Al$_2$NP (Cm) was studied in TM, where its formation enthalpy equals -0.78 eV atom⁻¹.
Within hybrid DFT (HSE06), NbAlCo$_4$ (F$\bar{4}$3m) (remark: doubtful) is found to have a formation enthalpy of -0.20 eV atom⁻¹.
Within hybrid DFT (HSE06), Sc$_2$InAlC (P4/mmm) (remark: doubtful: it includes the strain energy of another functional's geometry) is found to have a formation enthalpy of -0.58 eV atom⁻¹.
Within DFT-PBEsol, ScZr$_2$Al (P4/mmm) is found to have a formation enthalpy of -0.29 eV atom⁻¹.
Within DFT (r2SCAN), Cs$_2$SrSnCl$_6$ (Fm$\bar{3}$m) is found to have a formation enthalpy of -2.10 eV atom⁻¹.
Mg$_2$Y$_3$Sn (P$\bar{3}$m1) was studied in DFT (r2SCAN), where its formation enthalpy equals -0.40 eV atom⁻¹.
KNa3Te2 (P-4m2) was studied in DFT (LDA) (remark: doubtful: it includes the strain energy of another functional's geometry), where its formation enthalpy equals -0.91 eV atom⁻¹.
Ag$_5$Sn (R32) was studied in DFT (r2SCAN), where its formation enthalpy equals 0.01 eV atom⁻¹.